trigonal Pb₃Ga₃Au₄ (space group P3m1) by PBEsol (remark: without LO-TO splitting) -> maximum zone-center phonon frequency (no LO-TO splitting) 168 cm⁻¹
Li7Pt2 (space group P-31m) by LDA (remark: without LO-TO splitting) -> maximum zone-center phonon frequency (no LO-TO splitting) 470 cm⁻¹
cubic Cs₂PoI₆ (space group Fm3̄m), +3% biaxial strain in the (110) plane by PBEsol (remark: without LO-TO splitting) -> maximum zone-center phonon frequency (no LO-TO splitting) 141 cm⁻¹
trigonal W₂MoTa₃C₃ (space group P3m1) by PBEsol (remark: without LO-TO splitting) -> maximum zone-center phonon frequency (no LO-TO splitting) 684 cm⁻¹
monoclinic C₂N₄O₄S₃ (space group C2/c), at 1.5 GPa by HSE06+D3(BJ) (remark: without LO-TO splitting) -> maximum zone-center phonon frequency (no LO-TO splitting) 1647 cm⁻¹
trigonal In₉PdNi₅ (space group P31m) by PBEsol (remark: without LO-TO splitting) -> maximum zone-center phonon frequency (no LO-TO splitting) 230 cm⁻¹
hexagonal BiNaRb₂ (space group P6₃/mmc) by PBEsol (remark: without LO-TO splitting) -> maximum zone-center phonon frequency (no LO-TO splitting) 133 cm⁻¹
tetragonal HfSc₂CaO₆ (space group P4/mmm) by MACE-MPA-0+D3(BJ) (machine-learned potential) (remark: without LO-TO splitting) -> maximum zone-center phonon frequency (no LO-TO splitting) 834 cm⁻¹
orthorhombic CrZrHf₂N₄ (space group Pmmm) by PBEsol (remark: without LO-TO splitting) -> maximum zone-center phonon frequency (no LO-TO splitting) 610 cm⁻¹
Cs4Rb2SbP (space group P-6m2) by r²SCAN (remark: without LO-TO splitting) -> maximum zone-center phonon frequency (no LO-TO splitting) 122 cm⁻¹
rhombohedral NbMo₃C₂N₂ (space group R3̄m) by PET-MAD-S 1.6 (machine-learned potential) (remark: without LO-TO splitting) -> maximum zone-center phonon frequency (no LO-TO splitting) 553 cm⁻¹
tetragonal AlGaZnS₄ (space group I4̄), at 2 GPa by PBEsol (remark: without LO-TO splitting) -> maximum zone-center phonon frequency (no LO-TO splitting) 463 cm⁻¹